crystal, space group, case, theory, remark, result
t-phase Hf₀.₅Zr₀.₅O₂ (space group P42/nmc) with 12.5 cation% Ga and 12.5 cation% Ta, -, "fully relaxed, single Hf₁₂Zr₁₂Ga₄Ta₄O₆₄ SQS", r²SCAN, "not checked against measurements; the tetragonal cell is distorted, and is tetragonal only on average", shortest lattice parameter of the pseudocubic cell 5.031 Å; second-longest pseudocubic lattice parameter 5.037 Å; longest edge of the pseudocubic cell 5.305 Å
CuAl2, I4/mcm, "free-standing 1.84 nm thick (110) film, 17 atomic layers, both faces Al-terminated and cut 1.35 Å above the next Al layer", r²SCAN, -, density of states at the Fermi level 0.327 states/(eV atom)
alpha-Al2O3, R-3c, "C on Al's site, charge +3, spin 1, about C1 symmetry, nucleus: Al with 6 O at 1.84 to 2.03 Å, 2.0 Å from the atom with the most spin", HSE, the isotropic part lacks core polarization, aluminum-27 A-tensor principal value closest to zero -10.1 MHz; ²⁷Al principal hyperfine constant Aii (middle in magnitude) -10.5 MHz; ²⁷Al principal hyperfine constant Aii (largest in magnitude) -11.6 MHz
"disordered RuO2 layer on Ru(0001), with 3.8 OH per nm² (a model of ruthenium's native oxide)", -, "tetrakis(dimethylamido)hafnium adsorbed on a full inhibitor layer of (dimethylamino)trimethylsilane (bound by SiMe3(NMe2) + H* → SiC3H9* + C2H7N; 2.5 per nm²), 1.57 nm² cell", transition-state theory on optB88-vdW//r2SCAN+rVV10, not checked against measurements; its electronic state is in doubt; one patch of a glass that a learned potential made; with estimated vibrations, decadic logarithm of the molecular desorption rate constant in s⁻¹ at 150 °C 9.5; decadic logarithm of the molecular desorption rate constant in s⁻¹ at 250 °C 11.3; decadic logarithm of the molecular desorption rate constant in s⁻¹ at 350 °C 12.6
a-In–Ga–Zn–O with cation ratio In:Ga:Zn = 1:3:6, -, "O atom (bonded to 2 In, 1 Ga and 1 Zn; 3.75 Å from the defect) at interstitial H (charge +1; as a hydroxyl; nearest metals Ga at 2.4 Å, In at 2.6 Å, In at 2.6 Å, Zn at 2.7 Å and Zn at 2.9 Å)", r²SCAN, such values missed their lab check; a learned potential made the glass, NQCC C_Q for ¹⁷O 5.33 MHz; EFG asymmetry parameter η 0.16
free-standing 2H-MoS₂ monolayer with Sc at the Mo site, -, -, HSE, "such sites, shapes and spins missed their lab check", "d_min(Sc–S) in charge state +1 2.49 Å; Bader partial charge on the Sc atom, cell charge +1 1.74 e; d_min(Sc–S) in charge state 0 2.51 Å; Bader partial charge on the Sc atom, cell charge 0 1.74 e; d_min(Sc–S) in charge state -1 2.50 Å; Bader partial charge on the Sc atom, cell charge -1 1.72 e"
dissociation of adsorbed Rh(CH₂CHCCH₂) into Rh* and CH₂CHCCH₂* on Rh(211), -, -, RPBE//rev-vdW-DF2, this method puts whole depositions too far uphill, "reaction energy relative to isolated adsorbed species, without coadsorbate interactions 0.60 eV"
"o-Hf₀.₅Zr₀.₅O₂ (Pca2₁, polar)", -, "(011) thin film under +3% epitaxial strain, equal biaxial, one Hf₁₆Zr₁₆O₆₄ SQS supercell, single-domain, Cartesian 1 along the longest lattice vector of the polar cell, 3 along +P with fluorite as the zero of polarization", DFT-LDA, not checked against measurements, e33 -1.89 C/m2; e31 -2.85 C/m2; e32 -2.07 C/m2; e15 -0.54 C/m2; e24 0.66 C/m2
HfO2, Pca21, "F on O's site next to Ti on Hf's site, in its lowest form at each charge", HSE, the supercell may bias an open shell's anisotropy; not checked against measurements, "formation enthalpy change ΔHf of the defect (q = -1, EF = E_VBM) at -1.5% hydrostatic volumetric strain 58 meV; formation enthalpy change ΔHf of the defect (q = -1, EF = E_VBM) at +1.5% hydrostatic volumetric strain -56 meV; strain-induced shift in formation energy under -2% in-plane biaxial strain on (001), q = -1, EF = E_VBM -4 meV; strain-induced shift in formation energy under +2% in-plane biaxial strain on (001), q = -1, EF = E_VBM -54 meV; ΔE^f (q = -1, EF = Ev, σ ∥ [100], ε = -1%) -19 meV; ΔE^f (q = -1, EF = Ev, σ ∥ [100], ε = +1%) 16 meV"
Ga₂O₃ (amorphous), -, "Ga atom (bonded to 5 O; 3.90 Å from the defect) at an O vacancy (charge 0; the missing O was bonded to 3 Ga; nearest metals Ga at 1.3 Å, Ga at 1.7 Å, Ga at 2.4 Å, Ga at 3.3 Å and Ga at 3.7 Å)", HSE06 on r2SCAN geometries, such values missed their lab check; a learned potential made the glass, ⁷¹Ga quadrupole coupling constant (C_Q) -20.6 MHz
low quartz (silica), -, "Cu_Si defect, charge 0, spin 3/2, about C2 symmetry, nucleus: Si with 4 O at 1.61 Å, 5.84 Å from the atom with the most spin, mean of 2 alike", HSE, the isotropic part lacks core polarization, eigenvalue of A(²⁹Si) closest to zero -0.31 MHz; ²⁹Si A-tensor principal component of second-largest magnitude -0.34 MHz; largest-magnitude principal value of the ²⁹Si hyperfine tensor -0.80 MHz
perovskite LaYO3, -, "stress-free, space group Pnma, pseudocubic axes a ≤ b ≤ c, single domain at 0 K and fixed strain", r2SCAN+rVV10 with PBEsol's Born charges and ε∞, -, static k-value in the a direction 30.2; static κ along the b axis 30.2; c-axis static dielectric constant 55.0
an isolated pair of neutral Na and W atoms, -, "lowest electronic state found, relative to the separate atoms", scalar-relativistic r2SCAN, "not checked against measurements; lacks spin-orbit coupling, which matters here", interatomic potential at 0.9 Å 144.3 eV; interatomic potential at 1 Å 95.47 eV; interatomic potential at 1.1 Å 63.39 eV; interatomic potential at 1.2 Å 41.84 eV; interatomic potential at 1.3 Å 28.03 eV; interatomic potential at 1.4 Å 19.17 eV
orthorhombic (Pca2_1) Hf₀.₅Zr₀.₅O₂(111) ferroelectric capacitor with Ru(0001) electrodes at zero bias, -, "6 cation planes thick, ordered alloy, hcp Ru strained to fit the film, abrupt single-domain model, polarization counted from cubic fluorite, with Al in place of all the outermost cations and 1/2 O removed for each outermost cation at its top interface, polarized toward the top interface", TASK on r2SCAN+rVV10 geometries, not checked against measurements, electric field across the film thickness (negative when opposing the polarisation) 0.0 MV/cm
O-site vacancy in a low-density amorphous InGaZnO₄ model (4.75 g/cm³), -, S5 (168-atom structural model), r2SCAN + transition-state theory, a learned potential made the glass; not checked against measurements; corrected for the glass's own relaxation, "log D (base 10, D in cm²/s) for the +2 charge state at 100 °C -18.2; log D (base 10, D in cm²/s) for the +2 charge state at 200 °C -14.8; log D (base 10, D in cm²/s) for the +2 charge state at 300 °C -12.5; log D (base 10, D in cm²/s) for the +2 charge state at 400 °C -10.9"
gallium arsenide (GaAs), -, In_Ga defect, r²SCAN, -, "Q_Bader(In), q = 0 0.82 e"
Si₄₀C₄₄H₆₀ model of a-SiC:H at 42 at% H, -, "reaction Si-Si + HCl → Si-Cl + H-Si of one molecule with one Si-Si bond, single reaction site chosen for low ETS, 2.28 Å bond, first shell of attacked Si: 2 C and 2 Si, of leaving Si: 3 C and 1 Si, θ at the leaving atom = 103°, 112° and 117° relative to the bond", PBE0-D3(BJ) on r2SCAN+rVV10 geometries, "barely checked against measurements; the glass is a bond-switching model; other bonds change too; probably about 0.2 eV too low, to judge by coupled cluster on molecules", TS energy (relative to the isolated molecule and bare glass) 1.18 eV; barrier height from the molecule's lowest-energy configuration adjacent to the bond 1.12 eV
Ru_4 cluster on the clean AlN(10-10) surface, -, without surface reaction, GGA-PBEsol, "the same calculation in r2SCAN+rVV10 missed its lab check; a larger cell may hold a lower, longer shape; its magnetic state differs between methods", energy of the heaped or upright form less the flat-lying form 0.52 eV
Pt substituting for one Si atom at a depth of 4.2 Å in Si-terminated RhSi(011) (MnP structure), -, "shortest axis b, longest axis c", r2SCAN+rVV10 on rescaled rev-vdW-DF2 geometries, the same calculation in rev-vdW-DF2 missed its lab check on pure metals, substitution energy of Pt for Si relative to bulk Pt and bulk Si 3.22 eV
diamond cubic Si, Fd-3m, "Te on Si's site next to interstitial C, charge +2, C1 symmetry, local vibrational mode: the highest of 5, mainly a stretch of Si-C", r²SCAN, -, change in harmonic wavenumber when the defect's carbon-12 atom is replaced by carbon-13 -25.5 cm^-1; harmonic frequency shift on substituting ³⁰Si for ²⁸Si at a neighboring site 1.80 Å from the defect C atom -5.9 cm^-1
Cu on the Ru site at the Σ3 (111)[1-10] symmetric tilt grain boundary of CsCl-type RuAl, -, solute coverage of 3.24 nm⁻², LAK + Landauer transport, the same calculation in r2SCAN missed its lab check on pure metals' clean boundaries; the solute hardly binds there; the solute's site lies off the boundary plane; the functionals differ widely on the added resistance; may not be converged, segregation-induced change in GB specific resistance 0.25 fΩ m²; area-specific resistance 1.78 fΩ m²; mean electron reflectance 71.2 %; area-normalized Landauer conductance 0.4004 ×10¹⁵ S/m²
a-In–Ga–Zn–O with cation ratio In:Ga:Zn = 5:1:6, -, "O atom (bonded to 1 Ga and 2 Zn; to 1 In, 1 Ga and 1 Zn without the defect; 3.59 Å from the defect) at interstitial H (charge -1; as a hydroxyl; nearest metals In at 2.6 Å, Zn at 2.6 Å, In at 2.7 Å, Zn at 2.7 Å and In at 2.8 Å)", HSE06 on r2SCAN geometries, "such values missed their lab check; a learned potential made the glass; the structure isn't a minimum in HSE06; it may ionize in a larger cell; metals trap two of the electrons, and in HSE06 such forms are almost never as stable as charge +1", NQCC C_Q for ¹⁷O 3.99 MHz
gas-phase dissociation AlPhCl⁻ → AlCl + Ph⁻, -, -, ωB97M-V//ωB97X-D3(BJ), not checked against measurements, ΔE of dissociation at 0 K 2.48 eV
amorphous In2O3, -, "In atom (bonded to 5 O at 2.07 to 2.18 Å), defect-free, quenched sample 4", r²SCAN, "such values missed their lab check, which had only other elements; a learned potential made the glass", ¹¹⁵In nuclear quadrupole coupling constant (C_Q) 206 MHz; EFG asymmetry parameter η 0.86
dissociation of adsorbed SiH₂N(CH₃)₂ into adsorbed SiHN(CH₃)₂ and an adsorbed H atom on Si-terminated PtSi(011) (axes b < a < c), -, -, harmonic transition-state theory on rev-vdW-DF2, this method missed its lab check on barriers, "lg(k_fwd/s⁻¹) at 200 °C 3.6; lg(k_fwd/s⁻¹) at 300 °C 5.3; lg(k_fwd/s⁻¹) at 400 °C 6.5; 300 °C reverse rate constant per site at unit coverages, log10(k/s⁻¹) 2.4"
NiAl, Pm-3m, "Ru on Al's site at the antiphase boundary on (112), with a shift of 1/2[11-1]", RPBE on r2SCAN geometries, "not checked against measurements; may be too low, as whole planes slid", "ΔE_seg (site adjacent to the fault plane, nearest position, negative = segregation favored) -0.849 eV"
amorphous oxide of In and Zn in the atomic ratio 2:1, -, "O atom (bonded to 2 In and 2 Zn; 3.45 Å from the defect) at interstitial H (charge +1; as a hydroxyl; nearest metals Zn at 2.7 Å, In at 2.7 Å, In at 2.9 Å, Zn at 3.0 Å and In at 3.2 Å)", r²SCAN, "not checked against measurements; a learned potential made the glass; without the cell's charged background, about 0.2 eV higher per unit of positive charge; with the core hole its sign may differ", initial-state O 1s core-level shift (CLS) from the mean O binding energy in the defect-free film -0.24 eV; initial-state ΔBE(O 1s) vs. the same atom without the defect -0.06 eV
"Cl-covered cubic TaN(100) at a coverage of 10.4 Cl atoms/nm², starting from the clean surface", -, "reaction 1/2 Cl2(g) → Cl(surface), A = 0.77 nm² per surface cell", r2SCAN+rVV10, "not checked against measurements; a rebuilt layer, which a real surface needn't reach; r2SCAN+rVV10's magnetism here may be an artefact; the slab may be too thin; the starting surface has a lower form", mean ΔE_rxn from zero up to this coverage -2.62 eV; mean reaction energy between 7.8 nm⁻² and this coverage -2.04 eV
hafnium silicate (HfSiO₄), "I4₁/amd, tetragonal", "Laᵢ migration, path: the lowest for long-range travel along one line, charge +3", r²SCAN, a rival form or path lies close; not checked against measurements, "activation energy for migration under hydrostatic strain, volume change -1.5% 1.807 eV; activation energy for migration under hydrostatic strain, volume change +1.5% 1.614 eV; hopping barrier for (001) biaxial strain of -2% 2.605 eV; hopping barrier for (001) biaxial strain of +2% 0.610 eV; minimum hopping barrier among orientations at ε = -1% under uniaxial stress σ ∥ [100] 1.851 eV; minimum hopping barrier among orientations at ε = +1% under uniaxial stress σ ∥ [100] 1.383 eV"
the gas-phase oxidative addition IrCp + H2 → IrH2Cp, -, -, ωB97X-D3(BJ), -, "product H-H distance (bond broken in the reaction) 2.08 Å; MBO(H···H) in the product, broken bond 0.02; length of the new iridium–hydrogen bond in the reaction product 1.61 Å; Mayer bond order between the newly bonded Ir and H atoms in the product 0.92; Hirshfeld partial charge on Ir in the reaction product 0.07 e"
"H_i defect in amorphous Ga-Zn oxide, cation ratio Ga:Zn = 1:5", -, -, HSE06 (relaxed in HSE06), a learned potential made the glass; not checked against measurements, "inter-site standard deviation of the lowest single-step proton migration barrier between O atoms, charge +1 0.28 eV; σ of the lowest single-hop Em over sites (H transfer from metal to metal, charge -1) 0.33 eV"
Si–H bond scission in Si(OH)F₂-H by F⁻(aq), -, "extra explicit waters: 3, etchant: 1 M, mechanism: associative", LC-ωPBE-D3(BJ)/SMD//B3LYP-D4, this method missed its lab check, "effective activation Gibbs energy at 25 °C (maximum rise above the lowest preceding minimum, reactants included) 94.9 kJ/mol; common logarithm of the transition-state theory (TST) rate per bond per second in 1 molar etchant at 25 °C -3.8"